First-principles data

Crystal & Symmetry & Method & Atomic volume [A^3/atom] \\
\hline
Ti3VN4 & #221 & GGA-PBEsol & 9.1 \\
LaAgSi & #63 & r2SCAN meta-GGA & 23.7 \\
Sr3CaPt2Pd & #160 & SOGGA11 & 29.3 \\
CaCr2B6 & #71 & OFR2 & 9.1 \\
FeMnPtPd2Ni3 & Pm & MACE-MPA-0 (machine-learned potential) & 13.4 \\
Ni4CuAl5 & #123 & MACE-MPA-0 (machine-learned potential) & 12.2 \\
Sr2Ni4GaGe & #11 & GGA-PBEsol & 18.8 \\
Ti3Se2 & #139 & DFT-LDA & 17.7 \\
Y2ScGa3O9 & #173 & MACE-MPA-0 (machine-learned potential) & 12.2 \\
Pb3S2Se & C2/c & PET-MAD-S 1.6 (machine-learned potential) & 27.7 \\
Se2Te & #5 & DFT-LDA & 25.2 \\
Hf2CSn & R3m & SevenNet-0 (machine-learned potential) & 17.5 \\